With r2SCAN meta-GGA, we obtain for an O atom (bonded to 1 In, 1 Ga and 2 Zn; 2.82 Å from the defect) at interstitial H (charge -1; as H on metal; nearest metals Zn at 1.7 Å, Zn at 1.7 Å, Zn at 2.4 Å, Zn at 2.5 Å and Zn at 3.0 Å) in amorphous InGaZnO4 (cooled at 270 K/ps) (remark: not checked against measurements; a learned potential made the glass; usually not the lowest form at this charge; without the cell's charged background, about 0.2 eV higher per unit of positive charge; with the core hole its sign may differ) an initial-state O 1s binding-energy shift (relative to its element's mean in the defect-free film) of -0.50 eV and an initial-state O 1s binding-energy shift (relative to the same atom without the defect) of -0.53 eV.